Formula, Space group, Case, Theory, Remark, Result, expt.
AuInSn, #129, -, MS0, -, calculated energy gap 0.00 eV, -
Sr2ZrAlO6, #225, -, rSCAN, -, DOS near EF (about ±0.2 eV) 0.457 states/eV per atom, -
Mg2Zn3SSe4, R3m, "+1.6% biaxial strain in the (10-10) plane, other dimensions held", PBE0, -, calculated energy gap 3.11 eV, -
W2Ti3C5, #187, -, WC, doubtful: it includes the strain energy of another functional's geometry, ΔEf -0.26 eV per atom, -
Ba2Pt3, #166, -, HSE, -, elastic stiffness constant C33 79.73 GPa; elastic stiffness constant C44 22.97 GPa; ν (Hill average) 0.312; longitudinal wave velocity of the polycrystalline aggregate 3.114 km s⁻¹; S-wave velocity of the polycrystalline material 1.628 km s⁻¹; Debye characteristic temperature from elastic data 177.6 K, -
Ga4AlAs2Bi3, #44, at the lattice parameters of Ga4AlAs2Sb3, r²SCAN, -, calculated energy gap 0.00 eV, -
Ba2MgO3, #164, -, PBEsol+D3(BJ), doubtful: the cell is unstable against strain in DFT, G_VRH 28.25 GPa; Young's modulus (Voigt–Reuss–Hill average) 77.07 GPa; elastic stiffness constant C11 111.2 GPa; elastic stiffness constant C12 90.00 GPa; elastic stiffness constant C13 68.15 GPa; elastic stiffness constant C33 185.1 GPa, -
scheelite-type ZrGeO4, -, under an applied pressure of 15 GPa, PET-OMAD-S (machine-learned potential), -, elastic stiffness constant C44 86.50 GPa; ν (Hill average) 0.344; longitudinal wave velocity of the polycrystalline aggregate 8.014 km s⁻¹; S-wave velocity of the polycrystalline material 3.907 km s⁻¹; Debye characteristic temperature from elastic data 611.1 K, -
NbCd2Ag, #123, -, WC, -, atomic volume 18.3 Å^3/atom, -
Zr4TiGa, P4/mmm, -, GGA-PBEsol, -, elastic stiffness constant C33 133.8 GPa; elastic stiffness constant C44 47.51 GPa; ν (Hill average) 0.351; longitudinal wave velocity of the polycrystalline aggregate 4.788 km s⁻¹; S-wave velocity of the polycrystalline material 2.292 km s⁻¹; Debye characteristic temperature from elastic data 282.5 K, -
AgHg2GaTe4, #121, "(001) biaxial strain, ε = +2.4%", GGA-PBEsol, -, lowest Γ-point phonon frequency excluding acoustic modes (imaginary reported as negative) 25.47 cm-1, -
L10 MnPd, -, "+3% uniaxial deformation along [001], cell otherwise fixed", PET-OMat-S (machine-learned potential), doubtful: it relaxed to a cell whose proportions differ from the given one's by over 8%, "frequency of the highest optical mode at Γ in the computed cell 198.8 cm-1; strain energy per atom 5.652 meV atom⁻¹; uniaxial stress (+ tensile, − compressive) 3.860 GPa", -
Li3Tl, #225, "(111) biaxial strain, ε = -0.5%", HISS, without LO-TO splitting, top zone-centre optical mode 350 cm-1, -
In3BP3As, #38, -, OFR2, -, atomic volume 22.3 Å^3/atom, -
Sr3SSe2, #164, "+1% uniaxial deformation along [1-100], cell otherwise fixed", HSE, -, calculated energy gap 3.15 eV, -
NbSnSSe3, #156, -, r2SCAN+rVV10, -, atomic volume 23.6 Å^3/atom, -
alpha-TeO2, P41212, +2.4% uniaxial strain along [100], MACE-MPA-0 (machine-learned potential), -, "strain energy per atom 0.739 meV atom⁻¹; uniaxial stress (+ tensile, − compressive) 0.628 GPa", -
Al3BSb4, #160, -, r²SCAN, -, DOS near EF (about ±0.2 eV) 0.030 states/eV per atom, -
Al4TiO8, #12, -, r2SCAN+rVV10, -, atomic volume 10.1 Å^3/atom, -
CsSrGaCl6, #149, -, HSE, -, calculated energy gap 5.14 eV, -
stibnite (Sb2S3), -, +1% uniaxial deformation along [001], HSE06+D3, -, "calculated smallest valence-to-conduction band gap at the same k-point 2.013 eV; strain energy per atom 0.238 meV atom⁻¹; uniaxial stress (+ tensile, − compressive) 0.327 GPa", "unstrained Sb2S3 (Pnma): smallest direct gap 1.72 eV (single crystal, direct, optical absorption)"
ScVB4, P6/mmm, -, PET-MAD-S 1.6 (machine-learned potential), -, bulk modulus 179 GPa, -
Cu2ZnSnS3Se, #1, +1% uniaxial deformation along [010], HSE, -, calculated smallest valence-to-conduction band gap at the same k-point 1.184 eV, -
γ-TiAl, P4/mmm, -, r²SCAN, -, DOS near EF (about ±0.2 eV) 0.791 states/eV per atom; average electron speed at the Fermi level 4.109 10⁵ m/s; G_VRH 76.98 GPa; Young's modulus (Voigt–Reuss–Hill average) 190.7 GPa; ν (Hill average) 0.239; longitudinal wave velocity of the polycrystalline aggregate 7.612 km s⁻¹, "TiAl (γ, P4/mmm): shear modulus 75.7 GPa (298 K), Young's modulus 170 GPa (298 K, approximate), Poisson's ratio 0.238"
Si2N2O, #36, -, evGW0@PBEsol, -, calculated smallest valence-to-conduction band gap at the same k-point 7.255 eV, -
Zr2Ti2SiGe, #74, -, r²SCAN, -, density 5.866 g/cm³; average distance from each atom to its closest neighbor 2.720 angstrom; unit cell dimension a 5.397 angstrom; b-axis length 5.397 angstrom; cell parameter along the c axis 14.73 angstrom; mean separation ⟨d⟩ between silicon and its 9 closest neighbors 2.750 angstrom, -
MgScTa, #107, -, r²SCAN, without LO-TO splitting, top zone-centre optical mode 245 cm-1, -
HfWTi2Si4, #6, -, r2SCAN+SOC, -, atomic volume 15.0 Å^3/atom, -
MgCuGa, I4mm, -, MACE-MPA-0 (machine-learned potential), doubtful: it relaxed to a cell whose proportions differ from the given one's by over 8%, G_VRH 15.65 GPa; Young's modulus (Voigt–Reuss–Hill average) 43.11 GPa; elastic stiffness constant C11 70.57 GPa; elastic stiffness constant C12 44.81 GPa; elastic stiffness constant C13 60.05 GPa; elastic stiffness constant C33 70.06 GPa, -
RaInO6I, #149, -, r²SCAN, -, ΔEf -1.52 eV per atom, -
Co2Ni2Ga3Hg, #69, -, GGA-PBEsol, -, magnetic moment 0.18 μB/atom, -
Ir4Cu3, #146, under an applied pressure of 20 GPa, CHGNet 0.3.0 (machine-learned potential), without LO-TO splitting, top zone-centre optical mode 211 cm-1, -